[MACE-MPA-0 (machine-learned potential)] trigonal AgCu3Pb8Pt4 in P-3m1: incompressibility = 56 GPa
[PET-MAD-S 1.6 (machine-learned potential)] In3S4 in Cmmm, on the lattice of Sc3S4: incompressibility = 95 GPa
[DFT (LDA)] cubic MoNb2Ru in Fm-3m: incompressibility = 259 GPa
[SevenNet-0 (machine-learned potential)] rhombohedral Al4P4SZn in R3m: incompressibility = 81 GPa
[PET-MAD-S 1.6+D3(BJ) (machine-learned potential)] tetragonal In7NP6 in I-4m2: incompressibility = 75 GPa
[MACE-MPA-0 (machine-learned potential)] trigonal Hf6NO in P3: incompressibility = 163 GPa
[MACE-MPA-0 (machine-learned potential)] Ag4Zn5Al in P4/mmm: incompressibility = 76 GPa
[DFT-PBEsol] tetragonal AlAuNb2 in I4/mmm: incompressibility = 181 GPa
[MACE-MPA-0 (machine-learned potential)] Co6Ag in C2/m: incompressibility = 163 GPa
[SevenNet-l3i5 (machine-learned potential)] orthorhombic Ge3NiPd3Ti2 in Amm2: incompressibility = 149 GPa
[DFT-PBEsol] RbCrS2O8 in P-3: incompressibility = 29 GPa
[SevenNet-0 (machine-learned potential)] orthorhombic Al2CrRu3 in Cmmm: incompressibility = 208 GPa
[DFT (r2SCAN)] cubic NiP2 in Pa-3, in the unit cell of PtP2: incompressibility = 66 GPa
[MACE-MPA-0 (machine-learned potential)] monoclinic BiNa2Te4Y in P2/m: incompressibility = 25 GPa
[PET-OMat-S (machine-learned potential)] tetragonal Ni4Re in I4/m: incompressibility = 236 GPa
[DFT-PBEsol] La2S2HF in P-6m2: incompressibility = 91 GPa
[MACE-MPA-0 (machine-learned potential)] orthorhombic FeNiSe2 in Pnnm: incompressibility = 72 GPa
[Stillinger-Weber (force field)] orthorhombic Cd3Se5Zn2 in Imm2: incompressibility = 60 GPa
[SevenNet-l3i5 (machine-learned potential)] rhombohedral OSc2Zn in R-3m (remark: doubtful: it relaxed to a cell whose proportions differ from the given one's by over 8%): incompressibility = 150 GPa
[PET-MAD-S 1.6 (machine-learned potential)] tetragonal Bi2Ca2CsRb in P4mm: incompressibility = 16 GPa
[SevenNet-0 (machine-learned potential)] YAlCO in R-3m: incompressibility = 146 GPa
[PET-MAD-S 1.6 (machine-learned potential)] Sb4GaP3As2 in Cm: incompressibility = 26 GPa
[N12] AgRu7 in Fm-3m: incompressibility = 289 GPa
[DFT-PBEsol] CaCoAgSi2 in I-4m2, on the lattice of CaCoCuSi2: incompressibility = 155 GPa